DFT results

HSE06-D3(BJ)//r²SCAN+rVV10 run on amorphous HfO2 surface with an OH density of 6.7 nm⁻², reaction Hf(NMe2)4 → HfC8H24N4(H)* (in which the surface's O-H bond parts, with what it took from the surface in brackets; Hf(NMe2)4 = tetrakis(dimethylamido)hafnium) at a full inhibitor layer of 1-hexyne (bound by BuCCH + OH* → C6H9* + H2O; 5.0 per nm²), 1.19 nm² periodic slab model (remark: not checked against measurements; a higher saddle may lie on the way; an unconfirmed saddle; one patch of a glass that a learned potential made; the inhibitors move aside, over an unknown barrier) finished: ΔE‡ relative to the separated reactants = 2.22 eV, activation barrier from the adsorbed state = 3.00 eV
transition-state theory on optB88-vdW//r²SCAN+rVV10 run on bare TiN(100) slab, TiI4 adsorbed on a full inhibitor layer of butanethiol (bound by BuSH → C4H9S* + ½ H2; 5.6 per nm²), A = 1.78 nm², P = 10 Pa (remark: not checked against measurements; its electronic state is in doubt; the reference layer relaxed to a lower form; with estimated vibrations) finished: log10 of the equilibrium fractional coverage of the molecular (non-dissociated) precursor state at 400 °C, ignoring its reactions = -10.1
transition-state theory on optB88-vdW//r²SCAN+rVV10 run on amorphous SiO2 surface with an OH density of 4.1 nm⁻², reaction C6H15Si* + H2 → C6H16Si + H* at a full inhibitor layer of butyl(dimethylamino)dimethylsilane (bound by SiMe2(nBu)(NMe2) + H* → SiC6H15* + C2H7N; 2.1 per nm²), A = 1.45 nm², P = 10 Pa (remark: r2SCAN+rVV10 missed its lab check on layers' densities and losses; one patch of a glass that a learned potential made; the slab has a lower form) finished: log₁₀ of the net reaction rate per surface site (s⁻¹) at 150 °C, side reactions ignored = -27.7, log₁₀ of the net reaction rate per surface site (s⁻¹) at 250 °C, side reactions ignored = -22.0, log₁₀ of the net reaction rate per surface site (s⁻¹) at 350 °C, side reactions ignored = -18.1, log₁₀ of the net reaction rate per surface site (s⁻¹) at 450 °C, side reactions ignored = -15.3
transition-state theory on r²SCAN+rVV10 run on clean (0001) surface of ruthenium, reaction [C2H3O2]* + Ru(acac)2(CO)2 → [C2H3O2]Ru(acac)2(CO)* + CO (Ru(acac)2(CO)2 = bis(acetylacetonato)dicarbonylruthenium) at a full inhibitor layer of acetic acid (bound by AcOH → C2H3O2* + ½ H2; 7.6 per nm²), less one molecule per cell,, A = 1.57 nm², P = 10 Pa (remark: not checked against measurements; an unconfirmed saddle; the top may be a constrained point on the way into the layer; with estimated vibrations) finished: Arrhenius activation energy for reaction from the adsorbed state (250 °C) = 2.93 eV, log10 of the prefactor of the reaction from the adsorbed state in s⁻¹ at 250 °C = 11.4, log10[k(250 °C)/s⁻¹] for the adsorbed precursor state reacting = -16.8, log10 k_r (reverse reaction, k_r in s⁻¹) at 250 °C = 2.9, log10 of the reaction probability at 250 °C = -27.5
rev-vdW-DF2//r²SCAN+rVV10 run on clean (110) surface of tungsten, reaction AlCl3 → AlCl2* + Cl* at a full inhibitor layer of aniline (bound by aniline → C6H6N* + ½ H2; 2.7 per nm²), 1.48 nm² periodic slab model (remark: not checked against measurements; the inhibitors move aside, over an unknown barrier) finished: ΔE‡ relative to the separated reactants = -0.76 eV, activation barrier from the adsorbed state = 0.84 eV, reaction energy from the separated reactants to the adsorbed products = -1.00 eV